Calculated properties

## vacuum-separated HfO₂ (001) slab containing 6 cation planes and constructed from the tetragonal structure (space group P42/nmc), indexed on a 3.6 × 3.6 × 5.2 Å cell, at -1.5% biaxial strain, bare
one-shot HSE06 on r2SCAN+rVV10 orbitals and geometries results
remark: not checked against measurements; the k-mesh can miss a band edge
electron affinity E_vac − EC (bulk EC, avg. of both faces): 2.70 eV